Simulation summary

H-terminated Si(100)-(2×1) (one H per dimer atom), etch step (*Si)2(*SiH)CF + HF(g) → (*Si)2CHF + *SiHF (HF breaking the C-Si dimer bond; C in place of the reacting Si atom), 1.18 nm² surface cell by HSE06-D3(BJ)//r2SCAN+rVV10 (remark: not checked against measurements) → adsorption energy before reaction (negative if bound) -0.25 eV, reaction energy (from the separated reactants to the product) -2.11 eV
single-silanol-terminated (101) surface of α-cristobalite SiO$_2$ with a hydroxyl density of 4.9 nm⁻², etch step (*O)SiF3 + NH3(g) → *OH + SiF3(NH2)(g) (NH3 breaking the last Si-O back bond; once the site has reacted with 2 HF), 1.63 nm² surface cell by HSE06-D3(BJ)//r2SCAN+rVV10 with a ωB97M-V cluster correction (remark: not checked against measurements) → adsorption energy before reaction (negative if bound) -0.88 eV, reaction energy (from the separated reactants to the separated products) 0.67 eV, reaction energy (from the separated reactants to the adsorbed products, before desorption) -0.03 eV, desorption energy of the gaseous product 0.70 eV